First-principles data

DFT-LDA run on ScPdCuGe2 (No. 119) finished: volume per atom = 16 Å^3/atom
sX-LDA run on Cd3BiBr2Cl (No. 6) finished: calculated minimum direct band gap = 0.289 eV
HSE06 hybrid DFT run on Mo2GeSi3 (No. 38) finished: density of states N(E) averaged over approximately EF ± 0.2 eV = 0.053 states/eV per atom
DFT-LDA run on Zn3LaAl8 (P3m1) finished: density of states N(E) averaged over approximately EF ± 0.4 eV = 0.463 states/eV per atom